* polar orthorhombic (Pca21) HfO2 with Gd on 6.25% of the cation sites and compensating vacancies on 1.56% of the O sites, clamped to the polar phase's (111) plane at -3% biaxial strain, in its own lowest orientation, one quasi-random Hf30Gd2O63 cell: HSE06 on r2SCAN+rVV10 geometries (remark: not checked against measurements; 4f levels left out) shift of the highest occupied level from its position in the polar Pca2_1 film, using anion alignment 0.01 eV, conduction-band-minimum shift from the polar Pca21 film's value, anion-aligned 0.68 eV